[r2SCAN meta-GGA] H_i in a-InGaZnO4, +1 charge state, OH with O bonded to Zn×3 (2.00/2.03/2.04 Å), d(H···O) = 1.81 Å to the next O (remark: a learned potential made the glass; this method's wavenumbers just missed their lab check): harmonic O-H stretch wavenumber = 3456 cm-1, O-H bond length = 0.978 Å, Bader charge of H = 0.61 e